DFT results

## clean Cu(111) + 6.1 H/nm², recoil ejection of H from the surface, kick along the outward normal to the H atom, which has 3 H-Cu bonds to the surface and is outermost, 0.66 nm² cell at 0 K
r2SCAN molecular dynamics results
remark: not checked against measurements
outward kinetic energy left to the H once it has escaped (estimated after a recoil of 2.816 eV): 0.07 eV
outward kinetic energy left to the H once it has escaped (estimated after a recoil of 4.128 eV): 1.39 eV